Computed values

r2SCAN+rVV10 gives a Cl atom (bonded to 3 Ru of the surface) of the adsorbed product of the step MoO2Cl2 → MoO2Cl* + Cl* on Ru(0001) surface with a 1/4 ML p(2×2) oxygen adlayer in hcp hollow sites (adsorption density 0.99 nm⁻²) (remark: the product may have lower forms) a smallest r(Cl–Ru) to a substrate atom of 2.47 Å, a distance from Cl to the farthest surface Ru atom bonded to it of 2.48 Å and a z − z(top heavy atom of the adsorbate-free surface) of 0.8 Å.